crystal & symmetry & case & method & remark & result \\
\hline
monoclinic Nb2Mo3S7Se3 & Cm & neutral Nb on the Mo site (Nb_Mo) (next to 3 S and 3 Se), 45-atom supercell & GFN1-xTB (tight binding) & doubtful: it relaxed to a cell whose proportions differ from the given one's by over 8% & density of states within about 0.4 eV of the Fermi level 0.700 states/eV per atom \\
monoclinic HfZr2O & C2 & - & SG4 & - & density of states within about 0.4 eV of the Fermi level 0.640 states/eV per atom; energy of mixing from Zr3O and Hf3O in the P6322 structure 0.728 meV/atom \\